Simulation summary

PBEsol ΔSCF on r²SCAN+rVV10 geometries run on clean (0001) surface of ruthenium, surface Ru atom (bonded to 9 Ru, and to Pt of the adsorbate; level with the adsorbate-free surface's top heavy atom; one of 3 alike) beside reacted Pt(MeCp)Me3 (split into C2H6Pt (on Ru), C6H7 (on Ru) and CH3 (on Ru)), adsorption density 0.99 nm⁻² (remark: its lab check passed, but had no case like this; other products may be lower) finished: Ru 3d5/2 binding energy (referenced to the Fermi level, calibrated to one measured line) = 279.82 eV, XPS chemical shift of Ru 3d5/2 from the substrate component = -0.17 eV